First-principles data

Calculations on an adsorbed Ta monomer on Cu(110) stretched biaxially by 3% with transition-state theory on r2SCAN+rVV10 (remark: not checked against measurements; the adatom is metastable, as it's lower once it enters or rearranges the surface; the prefactor is assumed, and may be tenfold off; only a scale, as the barrier is under 3 kT) yield an exchange frequency per pathway with a surface atom at 400 °C of 1.8e+11 s⁻¹.
With transition-state theory on PBEsol, we obtain for a single tin atom on the (110) face of rhodium (remark: the same calculation in r2SCAN+rVV10 missed its lab check on barriers; the prefactor is assumed, and may be tenfold off) an exchange frequency per pathway with a surface atom at 25 °C of 0.00019 s⁻¹, an exchange frequency per pathway with a surface atom at 100 °C of 0.30 s⁻¹, an exchange frequency per pathway with a surface atom at 250 °C of 1400 s⁻¹ and an exchange frequency per pathway with a surface atom at 400 °C of 140000 s⁻¹.
With transition-state theory on RPBE with r2SCAN+rVV10's prefactor, we obtain for a single yttrium atom on the (100) face of aluminum (remark: the same calculation in r2SCAN+rVV10 missed its lab check on barriers; the prefactor is assumed, and may be tenfold off) an exchange frequency per pathway with a surface atom at 25 °C of 1.1e+08 s⁻¹, an exchange frequency per pathway with a surface atom at 100 °C of 8.2e+08 s⁻¹, an exchange frequency per pathway with a surface atom at 250 °C of 8.2e+09 s⁻¹ and an exchange frequency per pathway with a surface atom at 400 °C of 2.9e+10 s⁻¹.